Calculated properties

AlTiO₃ (R32); r2SCAN meta-GGA (remark: the magnetic order is undecided); net moment: 0.00 μB/atom
SrLuInTe3 (C2/m); HSE06 hybrid DFT; calculated band gap: 1.19 eV
NaScIn$_2$F$_6$ (Fm$\bar{3}$m); HSE06 hybrid DFT; calculated least direct gap: 4.20 eV
LiPd$_4$H$_4$ (I4/m); r2SCAN meta-GGA; density: 8.55 g/cm³; energy above competing phases: 18 meV/atom; cohesive energy: 3.24 eV/atom; states at Fermi level: 0.23 per eV per atom